Calculated properties

intermetallic Hf₃OsCu₂ (No. 164), (101̄0) surface; DFT (r2SCAN); electron work function: 3.63 eV
intermetallic LaIrCu (No. 62), (210) surface; DFT (r2SCAN); electron work function: 3.34 eV
lithium osmium germanide LiOsGe₄ (No. 140), (001) surface; DFT (r2SCAN); electron work function: 2.81 eV
YPt3Si (P4mm), (110) surface; DFT (r2SCAN); electron work function: 4.29 eV